DFT results

Calculations on ordered AlAs0.4Sb0.6 in I-4m2, no. 119 (biaxial ε∥ = -2%, (001) plane) with GGA-PBEsol (remark: without LO-TO splitting) yield a top optical phonon of 364 cm⁻¹.
Calculations on SnAgCsCl6 in P312, no. 149 (sheared by +4.5% between the [11-20] and [1-100] axes) with r²SCAN (remark: without LO-TO splitting) yield a top optical phonon of 297 cm⁻¹.